Simulation summary

Task: estimate the DFT (PBEsol) result for a neutral Au-on-vanadium antisite defect (Au_{V}) in VAu [No. 129] (supercell size: 32 atoms, chemical potential limit: V-rich).
Answer: defect formation energy 0.3 eV